DFT results

With RPBE//rev-vdW-DF2, we obtain for Co(CH3N(CH2)CH2CH2N(CH3)CH3)Cl2 adsorbed on Si-terminated CoSi2(111) (remark: the same calculation in rev-vdW-DF2 missed its lab check) a formation energy (reference states: Co(s), CH4(g), NH3(g), HCl(g), H2(g)) of 6.98 eV.
With HISS, we obtain for F on O's site in amorphous Ga-Zn oxide (Ga:Zn = 1:1) (at an O site originally bonded to Ga at 1.80 Å, Zn at 1.85 Å, Zn at 1.96 Å, Fermi level at the conduction band minimum, against ½F2 and ½O2) (remark: a learned potential made the glass; not checked against measurements; one site in one model; the ion has left its site, so it's more like an interstitial near a neutral vacancy) a defect formation energy, q = -1 of -0.13 eV.
With DD-PBE0, we obtain for N_O in a-InGaZnO4 (site bonds in the undoped host: Ga–O 1.86 Å, Zn–O 1.97 Å, In–O 2.21 Å, EF = E_VBM + Eg, atomic references ½N2 and ½O2) (remark: a learned potential made the glass; not checked against measurements, and a related check on crystals missed; a single hole may be bound too weakly; one site in one model) a defect formation energy, q = 0 of 4.77 eV.
Calculations on atomic Ru adsorbed on Ru(10-11) with optB88-vdW//rev-vdW-DF2 (remark: the same calculation in rev-vdW-DF2 missed its lab check) yield a formation energy with solid elemental Ru as reference of 0.75 eV.
Calculations on cyclo-CH2CH2CH2CH2CH_ads at the Co/Si-terminated CoSi(100) surface with RPBE//rev-vdW-DF2 (remark: the same calculation in rev-vdW-DF2 missed its lab check) yield a formation energy ΔEf with respect to gaseous CH4 and H2 of 4.88 eV.
With RPBE//rev-vdW-DF2, we obtain for the C(CH2CH3)CH2CH2CH2CH2 ring adsorbed on Rh(211) (remark: the same calculation in rev-vdW-DF2 missed its lab check) a formation energy ΔEf with respect to gaseous CH4 and H2 of 6.56 eV.
Calculations on TiNI3 on the mixed nitrogen/titanium-terminated TiN (100) surface with rev-vdW-DF2 (remark: this method missed its lab check) yield a formation energy relative to Ti(s), HI(g), NH3(g) and H2(g) of -6.58 eV.
Calculations on N(CH3)2 adsorbed on the Mo(110) surface with rev-vdW-DF2 (remark: this method missed its lab check) yield a formation energy w.r.t. CH4(g) + NH3(g) + H2(g) of 0.54 eV.
With optB88-vdW//rev-vdW-DF2, we obtain for IrCl on I/Ir(111) at an I precoverage of 5.8 atoms/nm² (surface cell area 1.03 nm²) (remark: the same calculation in rev-vdW-DF2 missed its lab check on clean surfaces) a ΔEf (vs. Ir(s), HCl(g), H2(g)) of 0.18 eV and a weakening of adsorption relative to the clean surface (positive if weaker) of 0.28 eV.
With rev-vdW-DF2, we obtain for CHCHCHCHCHC adsorbed on the Co(0001) surface (remark: this method missed its lab check) a formation energy ΔEf with respect to gaseous CH4 and H2 of 5.79 eV.
With rev-vdW-DF2, we obtain for Si(CH3)3 adsorbed on the Cu(111) surface (remark: this method missed its lab check) a formation energy w.r.t. CH4(g) + SiH4(g) + H2(g) of 0.19 eV.
Calculations on N on O's site in amorphous In-Ga-Zn oxide (In:Ga:Zn = 3:2:1) (mean over sites, Fermi level at the conduction band minimum, against ½N2 and ½O2) with r2SCAN (remark: a learned potential made the glass; not checked against measurements, and a related check on crystals missed; a single hole may be bound too weakly) yield a defect formation energy, q = 0 of 4.60 eV.
With r2SCAN, we obtain for substitutional F at the O site in a-InGaZnO with In:Ga:Zn = 1:3:2 (O site originally coordinated by Ga (1.87 Å) and two In (2.07, 2.07 Å), EF at the CBM, referenced to ½F2 and ½O2) (remark: a learned potential made the glass; not checked against measurements; one site in one model; the ion has left its site, so it's more like an interstitial near a neutral vacancy) a defect formation energy, q = -1 of 0.26 eV.
Calculations on Cu(cyclo[CH2CH2CHCHCH2CHCHCH]) adsorbed on Al-terminated θ-CuAl2(001) with optB88-vdW//rev-vdW-DF2 (remark: the same calculation in rev-vdW-DF2 missed its lab check) yield a ΔEf (vs. Cu(s), CH4(g), H2(g)) of 7.27 eV.
Calculations on interstitial F in a non-crystalline In-Ga-Zn mixed oxide (In:Ga:Zn = 2:1:3 by moles of metal) (averaged over sites, Fermi level at EC, chemical potential from ½F2) with DD-PBE0 (remark: a learned potential made the glass; not checked against measurements) yield a defect formation energy, q = -1 of -3.31 eV.
With r2SCAN+rVV10//rev-vdW-DF2, we obtain for CH3C(C)NC adsorbed on the Ni(111) surface (remark: the same calculation in rev-vdW-DF2 missed its lab check) a formation energy w.r.t. CH4(g) + NH3(g) + H2(g) of 5.81 eV.